ZnBiI (Cmcm) was studied in rVV10, where its energy of formation equals -0.4 eV/atom.
Within optPBE-vdW, MgPtCuPb (F-43m) is found to have an energy of formation of -0.2 eV/atom.